[r2SCAN] Cs₂O₇U₂ [C2/m], v_O× (4-fold site), relative to the pure elements, supercell of 33 atoms (remark: doubtful: it includes the strain energy of another functional's geometry): defect formation energy = 3.89 eV